With r2SCAN, we obtain for the (001) ThRu2B2 surface (#70) (slab thickness = 5.0 Å) a vacuum work function of 3.13 eV.
Calculations on the (010) FeNiB2 surface (#38) (slab thickness = 5.6 Å) with LDA yield a magnetic moment of 0.19 μB per atom.
Calculations on Cs3La2LuS6 (#12) with PBEsol yield a harmonic average of the effective mass of holes over crystal directions of 0.683 m₀, a Hill-averaged shear modulus G_H of 23.37 GPa, a VRH Young's modulus of 59.19 GPa, a highest Γ-point phonon frequency of the simulation cell of 252.2 cm-1, an alloy formation enthalpy from the R-3m parent compounds CsLuS2 and CsLaS2 of 10.76 meV atom⁻¹ and a ν (Hill average) of 0.266.
Calculations on the point defect C_i^{0} in fcc iridium (pure-element reservoirs, 27-atom supercell) with LDA (remark: doubtful: it includes the strain energy of another functional's geometry) yield a defect formation energy of 1.95 eV.